Simulation summary

Task: estimate the SCAN result for HfTi3Ni2Si4 in Amm2, orthorhombic (remark: doubtful: it includes the strain energy of another functional's geometry).
Answer: formation energy from the elements -0.77 eV per atom

Task: estimate the DFT (r2SCAN) result for SrCa2Zn8Ga in R-3m, rhombohedral.
Answer: compression modulus 59 GPa

Task: estimate the rev-vdW-DF2 result for a Hf3Cu(110) slab in P4/mmm, tetragonal (4.4 Å film).
Answer: calculated band gap 0.00 eV

Q: What does DFT (r2SCAN) give for the (100) surface of Au3Ag8 in C2/m (4.4 Å film)?
A: The E_surf is 1.10 J m-2.

Task: estimate the hybrid DFT (HSE06) result for a Rb2PuCl6(10-10) slab in P-3m1, trigonal (6.3 Å film).
Answer: largest local magnetic moment (spin contribution) 3.901 μB

Task: estimate the MACE-MPA-0 (machine-learned potential) result for the (110) surface of Zr3TiMo2N6 in C2/m (8.9 Å film).
Answer: E_surf 1.22 J m-2

Q: What does evGW0@PBEsol give for SnZnTe2 in P63mc, hexagonal?
A: The calculated band gap is 0.48 eV.

Task: estimate the DFT (PBEsol) result for the point defect Ti_Nb in Hf2NbC3 in P-3m1, trigonal (1 in 4).
Answer: substitution energy -0.41 eV

Task: estimate the DFT (PBEsol) result for the neutral point defect Co_Ge in Co6BGe2 in P-62m, hexagonal (27-atom cell).
Answer: electronic DOS in a window of about ±0.4 eV centered on the Fermi energy 1.166 states/eV per atom, spin polarization around the Fermi energy -49.06 %, total spin moment per cell 18.83 μB and largest local magnetic moment (spin contribution) 1.508 μB

Q: What does rMS-RPBEl give for the point defect Cr_Rh in L12 TaRh3 in Pm-3m, cubic (1 in 24) (remark: doubtful: it includes the strain energy of another functional's geometry)?
A: The substitution energy is 0.98 eV.

Task: estimate the hybrid DFT (HSE06) result for Ag2UF8 in I4/mmm, tetragonal.
Answer: calculated band gap 2.93 eV

Task: estimate the DFT (r2SCAN) result for Cd2Al8As7PS2 in Pm, monoclinic.
Answer: formation energy from the elements -0.69 eV per atom